Calculated properties

## (111)-oriented β-PbF$_{2}$ surface, reaction Pb* + 2 F* + Hhfac(g) → Pb vacancy + PbF(hfac)(g) + HF(g) at a top Pb atom (originally bonded to 7 F), lateral cell area of 1.35 nm²
HSE06-D3(BJ)//r2SCAN+rVV10 results
remark: r2SCAN+rVV10 missed its lab check on which materials etch; the vacancy's form may be peculiar to r2SCAN+rVV10
total reaction energy per atom removed: 2.70 eV

## amorphous HfO$_{2}$ film surface carrying 6.7 fluorine atoms per nm², reaction Hf* + 4 F* + 2 NH3(g) → Hf vacancy + HfF4(NH3)2(g) at a top Hf atom (originally bonded to 5 F and 1 O), lateral cell area of 1.19 nm²
rev-vdW-DF2//r2SCAN+rVV10 results
remark: not checked against measurements; one patch of a glass that a learned potential made; the surface is metastable, as it has a lower form
total reaction energy per atom removed: 1.63 eV

## Co(0001) with an adatom, reaction Co* + 4 PF3(g) → Co(PF3)4(g) at the added Co atom (originally bonded to 3 Co), 1.31 nm² cell
RPBE//r2SCAN+rVV10 results
remark: not checked against measurements; a structure isn't fully relaxed
total reaction energy per atom removed: -1.58 eV

## MgCl$_{2}$ bulk (space group R-3m), etch reaction MgCl2(s) + 2 CH3CN(g) → MgCl2(CH3CN)2(g)
HSE06-D3(BJ)//r2SCAN+rVV10 results
remark: only r2SCAN+rVV10 has a lab check's verdict
total reaction energy per atom removed: 0.87 eV

## LaF$_{3}$ (0001), reaction La* + 3 F* + 3 SiI4(g) → La vacancy + LaI3(g) + 3 SiFI3(g) at a top La atom (originally bonded to 9 F), lateral cell area of 1.33 nm²
ωB97M-V//r2SCAN+rVV10 results
remark: r2SCAN+rVV10 missed its lab check on which materials etch
total reaction energy per atom removed: 5.04 eV

## fivefold site on the (01$\bar{1}$2) surface of GaF$_{3}$, reaction Ga* + 3 F* + 3 HNMe2(g) → Ga vacancy + Ga(NMe2)3(g) + 3 HF(g) at a top Ga atom (originally bonded to 5 F), lateral cell area of 2.01 nm²
r2SCAN+rVV10 results
remark: this method missed its lab check on which materials etch
total reaction energy per atom removed: 6.27 eV

## amorphous Al$_{2}$O$_{3}$ film surface carrying 7.2 fluorine atoms per nm², reaction Al* + 3 F* + 2 SiI4(g) → Al vacancy + AlFI2(g) + 2 SiFI3(g) at a top Al atom (originally bonded to 2 O and 2 F), lateral cell area of 1.11 nm²
r2SCAN+rVV10 results
remark: this method missed its lab check on which materials etch; one patch of a glass that a learned potential made; the surface is metastable, as it has a lower form
total reaction energy per atom removed: 2.82 eV

## (100)-oriented β-ZrF$_{4}$ surface, reaction Zr* + 4 F* + 4 H2(g) → Zr vacancy + ZrH4(g) + 4 HF(g) at a top Zr atom (originally bonded to 6 F), lateral cell area of 1.54 nm²
r2SCAN+rVV10 results
remark: this method missed its lab check on which materials etch
total reaction energy per atom removed: 13.14 eV

## ($\bar{1}$11)-oriented β-ZrF$_{4}$ surface, reaction Zr* + 4 F* + SiI4(g) → Zr vacancy + ZrF3I(g) + SiFI3(g) at a top Zr atom (originally bonded to 6 F), lateral cell area of 1.80 nm²
HSE06-D3(BJ)//r2SCAN+rVV10 results
remark: r2SCAN+rVV10 missed its lab check on which materials etch
total reaction energy per atom removed: 2.28 eV

## SnF$_{4}$ (001), reaction Sn* + 4 F* + HI(g) → Sn vacancy + SnF3I(g) + HF(g) at a top Sn atom (originally bonded to 6 F), lateral cell area of 1.65 nm²
HSE06-D3(BJ)//r2SCAN+rVV10 results
remark: r2SCAN+rVV10 missed its lab check on which materials etch
total reaction energy per atom removed: 3.18 eV

## bulk NiCl2 (space group R-3m), etch reaction NiCl2(s) + CH3SH(g) → NiCl(SCH3)(g) + HCl(g)
ωB97M-V//r2SCAN+rVV10 results
remark: only r2SCAN+rVV10 has a lab check's verdict
total reaction energy per atom removed: 3.11 eV

## five-coordinate site of α-AlF$_{3}$(01$\bar{1}$2), reaction Al* + 3 F* + 3 HCOOH(g) → Al vacancy + Al(HCOO)3(g) + 3 HF(g) at a top Al atom (originally bonded to 5 F), lateral cell area of 1.92 nm²
r2SCAN+rVV10 results
remark: this method missed its lab check on which materials etch
total reaction energy per atom removed: 5.49 eV

## fluorinated β-Ga$_{2}$O$_{3}$(010) with 11.6 F/nm², reaction Ga* + 3 F* + 3 iPrOH(g) → Ga vacancy + Ga(OiPr)3(g) + 3 HF(g) at a top Ga atom (originally bonded to 3 F and 2 O), lateral cell area of 1.37 nm²
HSE06-D3(BJ)//r2SCAN+rVV10 results
remark: r2SCAN+rVV10 missed its lab check on which materials etch; the surface is metastable, as it has a lower form
total reaction energy per atom removed: 4.99 eV

## CoCl$_{2}$ bulk (space group R-3m), etch reaction CoCl2(s) + 2 THF(g) → CoCl2(THF)2(g)
r2SCAN+rVV10 results
total reaction energy per atom removed: 0.20 eV

## bulk TiO2 (space group P42/mnm), etch reaction TiO2(s) + 4 HCOOH(g) → Ti(HCOO)4(g) + 2 H2O(g)
r2SCAN+rVV10 results
total reaction energy per atom removed: 0.74 eV

## SrF$_{2}$ bulk (space group Fm-3m), etch reaction SrF2(s) + H2(g) → SrHF(g) + HF(g)
rev-vdW-DF2//r2SCAN+rVV10 results
remark: only r2SCAN+rVV10 has a lab check's verdict
total reaction energy per atom removed: 6.41 eV

## YF3(010), reaction Y* + 3 F* + HI(g) → Y vacancy + YF2I(g) + HF(g) at a top Y atom (originally bonded to 8 F), 1.66 nm² cell
ωB97M-V//r2SCAN+rVV10 results
remark: r2SCAN+rVV10 missed its lab check on which materials etch
total reaction energy per atom removed: 6.67 eV

## fivefold site on the (100) surface of ScF$_{3}$, reaction Sc* + 3 F* + 3 H(Me2amd)(g) → Sc vacancy + Sc(Me2amd)3(g) + 3 HF(g) (Me2amd = N,N'-dimethylacetamidinate) at a top Sc atom (originally bonded to 5 F), lateral cell area of 1.62 nm²
HSE06-D3(BJ)//r2SCAN+rVV10 results
remark: r2SCAN+rVV10 missed its lab check on which materials etch; the vacancy's form may be peculiar to r2SCAN+rVV10
total reaction energy per atom removed: 6.71 eV

## Cu(111) with a single adatom, reaction Cu* + Htfac(g) → Cu(tfac)(g) + 0.5 H2(g) (tfac = trifluoroacetylacetonate) at the added Cu atom (originally bonded to 3 Cu), lateral cell area of 1.37 nm²
RPBE//r2SCAN+rVV10 results
remark: not checked against measurements
total reaction energy per atom removed: 1.16 eV

## LaCl$_{3}$ bulk (space group P63/m), etch reaction LaCl3(s) + THF(g) → LaCl3(THF)(g)
r2SCAN+rVV10 results
total reaction energy per atom removed: 2.14 eV

## bulk ZnF2 (space group P42/mnm), etch reaction ZnF2(s) + 2 HI(g) → ZnI2(g) + 2 HF(g)
ωB97M-V//r2SCAN+rVV10 results
remark: only r2SCAN+rVV10 has a lab check's verdict
total reaction energy per atom removed: 0.85 eV

## bulk LiF (space group Fm-3m), etch reaction LiF(s) + 2 NH3(g) → LiF(NH3)2(g)
rev-vdW-DF2//r2SCAN+rVV10 results
remark: only r2SCAN+rVV10 has a lab check's verdict
total reaction energy per atom removed: 1.18 eV

## fluorinated m-ZrO$_{2}$($\bar{1}$11) with 18.0 F/nm², reaction Zr* + 4 F* + Si(CH3)3(OCH3)(g) → Zr vacancy + ZrF3(OCH3)(g) + SiF(CH3)3(g) at a top Zr atom (originally bonded to already come out onto the surface, 6.4 Å from its site, and has 6 F), rebuilt surface geometry, in-plane cell area 1.33 nm²
ωB97M-V//r2SCAN+rVV10 results
remark: r2SCAN+rVV10 missed its lab check on which materials etch; the surface has many rebuilt forms, and lower ones may exist; the surface is metastable, as it has a lower form
total reaction energy per atom removed: 2.37 eV

## fluorinated wurtzite ZnO(10-10), with 11.9 F per nm², reaction Zn* + 2 F* + 2 Sn(acac)2(g) → Zn vacancy + Zn(acac)2(g) + 2 SnF(acac)(g) at a top Zn atom (originally bonded to 4 F and 1 O), 1.34 nm² cell
RPBE//r2SCAN+rVV10 results
remark: r2SCAN+rVV10 missed its lab check on which materials etch; the surface is metastable, as it has a lower form
total reaction energy per atom removed: -0.25 eV

## InF$_{3}$ bulk (space group R-3c), etch reaction InF3(s) + 3 HNMe2(g) → In(NMe2)3(g) + 3 HF(g)
RPBE//r2SCAN+rVV10 results
remark: only r2SCAN+rVV10 has a lab check's verdict
total reaction energy per atom removed: 4.07 eV

## Cu$_{2}$O bulk (space group Pn-3m), etch reaction 1/2 Cu2O(s) + Hacac(g) → Cu(acac)(g) + 0.5 H2O(g)
HSE06-D3(BJ)//r2SCAN+rVV10 results
remark: only r2SCAN+rVV10 has a lab check's verdict
total reaction energy per atom removed: 1.90 eV

## glassy HfF$_{4}$, reaction Hf* + 4 F* + 2 H2(g) → Hf vacancy + HfH2F2(g) + 2 HF(g) at a top Hf atom (originally bonded to 6 F), lateral cell area of 1.39 nm²
RPBE//r2SCAN+rVV10 results
remark: r2SCAN+rVV10 missed its lab check on which materials etch; one site of one small amorphous model
total reaction energy per atom removed: 4.88 eV

## fluorinated bixbyite In2O3(111), with 3.4 F per nm², reaction In* + 3 F* + 2 Sn(acac)2(g) → In vacancy + InF(acac)2(g) + 2 SnF(acac)(g) at a top In atom (originally bonded to 3 O and 3 F), 1.78 nm² cell
r2SCAN+rVV10 results
remark: this method missed its lab check on which materials etch
total reaction energy per atom removed: 4.84 eV

## MgF$_{2}$ bulk (space group P42/mnm), etch reaction MgF2(s) + 2 HCOOH(g) → Mg(HCOO)2(g) + 2 HF(g)
rev-vdW-DF2//r2SCAN+rVV10 results
remark: only r2SCAN+rVV10 has a lab check's verdict
total reaction energy per atom removed: 3.10 eV

## α-PdCl2(110), reaction Pd* + 2 Cl* + PMe3(g) → Pd vacancy + PdCl2(PMe3)(g) at a top Pd atom (originally bonded to 4 Cl), 1.55 nm² cell
HSE06-D3(BJ)//r2SCAN+rVV10 results
remark: not checked against measurements
total reaction energy per atom removed: 2.32 eV

## δ-ZnCl$_{2}$ cut to expose its (100) plane, reaction Zn* + 2 Cl* + 2 Hacac(g) → Zn vacancy + Zn(acac)2(g) + 2 HCl(g) at a top Zn atom (originally bonded to 4 Cl), lateral cell area of 1.82 nm²
HSE06-D3(BJ)//r2SCAN+rVV10 results
remark: r2SCAN+rVV10 missed its lab check on which materials etch
total reaction energy per atom removed: 2.97 eV